DFT results

According to DFT-LDA, NbMo3S4Se4 (space group Pm) has a density of states within about 0.4 eV of the Fermi energy of 0.324 states/eV per atom.

At the DFT-LDA level, GaAlNAs (space group P3m1) shows a density of states within about 0.2 eV of the Fermi energy of 0.149 states/eV per atom.

According to r2SCAN+D3(BJ), a sheet of In2TeSe (space group R3m) (3 layers) (remark: doubtful) has a CBM depth below vacuum of 4.30 eV.

At the PET-MAD-S 1.6 (machine-learned potential) level, a (100)-oriented surface of CuGaS2 (space group Pmn21) (5.7 Å thick film) shows an E_surf of 0.45 J m⁻².

At the GGA-PBEsol level, Ti2Si3C5 (space group R3m) shows an a of 3.163 angstrom and a cell parameter along the c axis of 39.29 angstrom.

At the r²SCAN level, the (110) surface of delta-TiH2 (space group Fm-3m) (10.8 Å film) (remark: doubtful: it includes the strain energy of another functional's geometry) shows an E_surf of 1.76 J m⁻².

At the r²SCAN level, HfZr3N4 (space group Pmmm) shows a density of states within about 0.4 eV of the Fermi energy of 0.306 states/eV per atom.

At the PBE+D3(BJ) level, HfZrVSe6 (space group P3m1) shows a heat of formation of -0.81 eV/atom.

According to GGA-PBE, In2AlGaS6 (space group R3) has an average electron effective mass of 0.09 m₀.

At the rVV10 level, a thin (10-10)-oriented layer of InSb (approximately 12 Å thick, with P on the outermost Sb sites) shows a valence band maximum below the vacuum level of 4.99 eV.

At the PET-MAD-S 1.6 (machine-learned potential) level, ZrWN2 (space group P-6) shows a bulk modulus of 282 GPa.

At the GGA-PBEsol level, a (11-20)-oriented surface of ZnSiP2 (space group R3m) (7.6 Å thick film) shows a valence band maximum below the vacuum level of 5.33 eV.